First-principles data

Task: estimate the RPBE + defect scattering theory result for a Bᵢ center in Ru [No. 194].
Answer: orientationally averaged specific residual resistivity (dilute limit) 2.72 μΩ cm per at.%

Task: estimate the RPBE + defect scattering theory result for a W_{Al} center in Ni₂Al₃ [No. 164] (Wyckoff position 1a of Al) (remark: not checked against measurements).
Answer: orientationally averaged specific residual resistivity (dilute limit) 33.8 μΩ cm per at.%